First-principles data

harmonic transition-state theory on optB88-vdW//rev-vdW-DF2 run on reaction HCl* → Cl* + H* on Ni/Si-terminated NiSi(111) precovered with 3.5 Cl per nm², 1.16 nm² cell (remark: the same calculation in rev-vdW-DF2 missed its lab check on clean surfaces' barriers) finished: base-10 logarithm of the forward reaction rate constant in s⁻¹ at 200 °C = 8.9, base-10 logarithm of the forward reaction rate constant in s⁻¹ at 300 °C = 9.4, base-10 logarithm of the forward reaction rate constant in s⁻¹ at 400 °C = 9.8, log10 of the reactive sticking probability at 300 °C, assuming no blocking by the layer = -2.4
r2SCAN+rVV10 run on cubic zinc-blende AlN with 50% of the cations substituted by Y, stress-free, one quasi-random Al24Y24N48 cell finished: effective coordination number of aluminum = 4.0, mean bond length at Al sites = 1.936 Å, effective coordination number of yttrium = 4.0, mean bond length at Y sites = 2.240 Å, effective coordination number of nitrogen = 3.3, mean bond length at N sites = 2.023 Å
transition-state theory on r2SCAN-D4//PBE0-D3(BJ) run on gas-phase reaction In(dmap) + H2O → In(OH) + Hdmap, dmap: 1-dimethylamino-2-propoxo (remark: not checked against measurements; the saddle lies below the separated products; the reactants first form a complex; the barrier from the reactants' complex may be much higher) finished: log10 k_eff (s⁻¹) per molecule at 100 Pa co-reactant pressure and 200 °C = 3.7, log10 k_eff (s⁻¹) per molecule at 100 Pa co-reactant pressure and 300 °C = 4.4, log10 k_eff (s⁻¹) per molecule at 100 Pa co-reactant pressure and 400 °C = 4.9
HSE run on InGaZnO4 (P2/m, #10), Cr replacing Ga, with its cations ordered, in its lowest form at each charge (remark: the supercell may bias an open shell's anisotropy; not checked against measurements) finished: ε(+2/+1) − E_VBM at ΔV/V = -1.5% (hydrostatic) = 0.381 eV, ε(+2/+1) − E_VBM at ΔV/V = +1.5% (hydrostatic) = 0.506 eV, CTL (+2/+1) referenced to the valence band edge, -2% in-plane biaxial strain on (001) = 0.506 eV, CTL (+2/+1) referenced to the valence band edge, +2% in-plane biaxial strain on (001) = 0.395 eV, (+2/+1) charge transition level above the VBM at -1% strain under uniaxial stress along [100] = 0.433 eV, (+2/+1) charge transition level above the VBM at +1% strain under uniaxial stress along [100] = 0.454 eV
r2SCAN+rVV10 on rev-vdW-DF2 geometries run on (111) face of bare copper, ordered monolayer of the phosphonic acid C12H24F3O3P (R-PO(OH)2 → RPO3H* + ½ H2, R = 12,12,12-trifluorododecyl), 3.64 molecules per nm², 1 per cell (remark: this kind of calculation missed its lab check; such changes were mostly too negative) finished: work function difference (coated minus uncoated) = 0.26 eV
r2SCAN ΔSCF on r2SCAN+rVV10 geometries run on clean (110) surface of tungsten, C atom (bonded to 3 H and Si; one of 3 alike) of intact adsorbed SiMe3Cl, coverage 0.88 per nm² (remark: its lab check passed, but had no case like this; at best metastable, as a reacted form is lower) finished: carbon 1s electron binding energy below the Fermi level after calibration against a single experimental peak = 284.38 eV
a mean-field microkinetic model on optB88-vdW//rev-vdW-DF2 (worse than guessing on published processes) run on thermal ALD cycle IrF6 / purge / (CH3)3CNH2 / purge for Ir on Ir(111), doses: 10 Pa for 2 s then 100 Pa for 10 s, with 5 s purges (remark: this model missed its lab check; no growth of Ir; that may be false, as this functional puts deposition too far uphill) finished: net Ir atom uptake per ALD cycle at 100 °C = 0.00 atoms/nm²
scalar-relativistic CCSD(T) run on an isolated pair of neutral Pd and Xe atoms, lowest electronic state found, classical scattering by the repulsive part of the potential, by centre-of-mass energy (remark: not checked against measurements) finished: σm at 100 eV = 5.38 Å²
harmonic transition-state theory on rev-vdW-DF2 run on the reaction Al(CH3CH(CH2)CH3)Br2* → AlBr2* + CH3CH(CH2)CH3* on Al-terminated Al3Ti(110) (remark: this method missed its lab check on barriers) finished: base-10 logarithm of the forward reaction rate constant in s⁻¹ at 200 °C = 7.9, base-10 logarithm of the forward reaction rate constant in s⁻¹ at 300 °C = 8.6, base-10 logarithm of the forward reaction rate constant in s⁻¹ at 400 °C = 9.2, log10 of the reverse rate constant in s⁻¹ at 300 °C, per site at unit coverages = 10.5, log10 of the reactive sticking probability at 300 °C = 0.0
r²SCAN run on interstitial H in amorphous In-Ga-Sn-Zn oxide (In:Ga:Sn:Zn = 2:1:1:2), charge -1, with H bonded to In at 1.88 Å, In at 1.88 Å, and 2.61 Å from the nearest O (remark: a learned potential made the glass; this method's wavenumbers just missed their lab check) finished: highest-frequency H vibrational mode (harmonic) = 1551 cm-1, Bader charge of the hydrogen atom = -0.42 e
LDA + Kubo-Greenwood on PBEsol geometries run on Ta (Im-3m, #229), randomly distributed Al_Ta substitutional defects, 3.0 per 100 lattice sites, atoms at rest, averaged over directions (remark: not checked against measurements) finished: electrical resistivity in the T → 0 limit = 15.8 μΩ cm, residual electrical resistivity normalized by defect concentration = 5.3 μΩ cm per % of sites
rev-vdW-DF2//r2SCAN+rVV10 run on a-SiO2 with 4.1 OH/nm², etch step (*O)2SiF2 + HF(g) + HF(g) → (*O)SiF3 + *OH + HF(g) (HF breaking the Si-O back bond, with a second HF as the proton's relay; once the site has reacted with 1 HF), at a site where one Si atom starts bonded to F at 1.57, F at 1.57, O at 1.61, O at 1.61 Å, 1.45 nm² cell (remark: r2SCAN+rVV10 missed its lab check on barriers; one patch of a glass that a learned potential made; one site of one small amorphous model; the surface is metastable, as it has a lower form) finished: reaction barrier with respect to the adsorbed reactant = 1.32 eV, transition-state energy relative to the separated reactants = 0.13 eV, barrier for the reverse step, starting from the adsorbed products = 0.95 eV